DFT-r2SCAN gives the (0001) surface of MnSr₃N₃ (space group P6₃/m) (5.2 Å film) a work function Φ of 2.56 eV.
DFT-PBEsol gives the (010) surface of FeSbSe (space group P2₁/c) (6.0 Å film) an ionisation energy of 4.78 eV.
DFT-PBEsol predicts that C incorporated on the B sublattice in AuNi₃YB (space group P-31m) (1 in 6) has a substitution energy E_sub of 1.08 eV.
rVV10 gives a sheet of Na2PdCl6 (space group R-3) (1 layer) an ionisation energy of 7.94 eV.
DFT-HSE06 gives VInF3 (space group C2/m) a net spin moment of 0.50 Bohr magnetons per atom.
r2SCAN+rVV10 gives ordered Sn₀.₇₅Ge₀.₂₅Te (space group Amm2) a N(E) within ~0.4 eV of EF of 0.246 states/eV per atom and a mixing energy relative to GeTe and SnTe in the I4/mmm structure of 10.17 meV/atom.
r2SCAN+rVV10 predicts that the (11-20) surface of TlPbCsBr₆ (space group P312) (7.5 Å film) has an electron affinity (EA) of 4.76 eV.
DFT (LDA) gives CuCo₂Ti₂ (space group P4/mbm) a N(E) within ~0.4 eV of EF of 0.776 states/eV per atom.
rev-vdW-DF2 predicts that the (100) surface of ZrAu3 (space group Pmmn) (12.0 Å film) has a work function Φ of 4.87 eV.
DFT-HSE06 gives Al₆B₂N₂AsP₅ (space group P1) (remark: doubtful: it includes the strain energy of another functional's geometry) a mixing energy relative to Al₃BNP₃ and Al₃BNAs₃ in the Cm structure of -20.41 meV/atom.
DFT-HSE06 predicts that a neutral Sb vacancy (site 3 of 3) in Ca2RhNi3Sb4 (space group P-4m2) (30-atom cell) has a N(E) within ~0.4 eV of EF of 0.422 states/eV per atom.
SG4 predicts that the (11-20) surface of BiNiTe (space group P3m1) (4.0 Å film) has a work function Φ of 4.45 eV.
DFT-PBEsol gives Ti2MoFe (space group P4/mmm) a N(E) within ~0.2 eV of EF of 0.775 states/eV per atom, an average Fermi velocity of 4.544 10⁵ m/s, a polycrystalline shear modulus in the Voigt-Reuss-Hill approximation of 67.86 GPa, a Young's modulus (Voigt–Reuss–Hill average) of 182.5 GPa, an elastic tensor component C11 of 305.2 GPa and an elastic tensor component C12 of 154.5 GPa.
DFT-HSE06 gives the (100) surface of PbCs₂F₂Cl₂ (space group I4/mmm) (4.9 Å film) a calculated bandgap of 5.26 eV.
DFT-HSE06 gives a neutral vacancy on the Pt sublattice (next to 8 Mg and 4 Pt) in AuPt₅Mg₆ (space group P2/m) (24-atom cell) a N(E) within ~0.4 eV of EF of 0.228 states/eV per atom.
vdW-DF2 predicts that SnGeSSe3 (space group P3m1) has a formation enthalpy of -0.15 eV atom⁻¹.
optB86b-vdW gives Al incorporated on the B sublattice (site 2 of 2) in Ga₂InB₂As₅ (space group R3m) (1 in 8) a calculated E_gap (HOMO-LUMO) of 0.000 eV.
PET-OMat-S (machine-learned potential) gives a neutral Pt-on-Hf antisite in GaPt₉Hf₂ (space group P4/mmm) (24-atom cell, from the pure elements) a defect formation enthalpy ΔHf of 4.68 eV.
r2SCAN+SOC gives N incorporated on the C sublattice (next to 1 C) in YC₂ (space group C2/m) (1 in 16) a N(E) within ~0.4 eV of EF of 0.133 states/eV per atom.
DFT-PBEsol gives C incorporated on the N sublattice (site 2 of 8) in Ti₅ZrHf₂N₈ (space group R3m) (12.5% C) a N(E) within ~0.4 eV of EF of 0.358 states/eV per atom.
DFT-HSE06 gives the (10-10) surface of Zr3Ni4Si2 (space group P-62m) (5.4 Å film) (remark: doubtful: it includes the strain energy of another functional's geometry) a surface energy σ of 2.39 J/m2.
DFT-HSE06 predicts that the (100) surface of Co₅Ta₄ (space group I4/mmm) (8.0 Å film) has a N(E) within ~0.2 eV of EF of 0.529 states/eV per atom.
WC gives Al₄Co₃Mn (space group P4/mmm) a N(E) within ~0.2 eV of EF of 0.487 states/eV per atom, a spin polarization near the Fermi level of -13.03 % and a maximum site-projected spin moment of 2.066 Bohr magnetons.
DFT-HSE06 predicts that the (11-20) surface of CdHg3S2Te2 (space group R3m) (4.4 Å film) (remark: doubtful: it includes the strain energy of another functional's geometry) has a surface energy σ of 0.08 J/m2.